Computed values

crystal  system  theory  remark  quadrupole coupling C_Q of ⁷¹Ga [MHz]
low-density a-InGaZnO₄ (ρ = 5.24 g/cm³)  Ga atom (bonded to 4 O at 1.84 to 1.92 Å), no defects, quench #6  LAK on r2SCAN geometries  such values missed their lab check; a learned potential made the glass  15.5